First-principles data

[HSE06+D3(BJ)//r²SCAN+rVV10] a 6-atom Ir cluster on a free monolayer of MoS2, with one top S in 16 missing, lowest form found, unreacted with the surface (remark: the same calculation in r2SCAN+rVV10 missed its lab check; each separated part has a vacancy of its own): binding energy per atom against isolated adatoms (positive if bound) = -0.54 eV, energy to split into adsorbed clusters of 4 and 2 atoms = -0.77 eV
[RPBE] Co cluster with 4 atoms on Ir(111), lowest form found, unreacted with the surface (remark: the same calculation in r2SCAN+rVV10 missed its lab check): binding energy per atom against isolated adatoms (positive if bound) = 0.30 eV, energy to detach one atom as an isolated adatom = 0.27 eV, energy per atom relative to the bulk metal = 0.62 eV, binding energy per atom against free atoms (positive if bound) = 3.73 eV, energy to split into adsorbed clusters of 2 and 2 atoms = 0.79 eV